First-principles data

| Crystal | Symmetry | Method | Average volume per atom [Å³ per atom] |
|---|---|---|---|
| YCuSe2 | P3m1 | MACE-MPA-0 (machine-learned potential) | 24 |
| Ca4GeTe5 | I4 | LDA | 29 |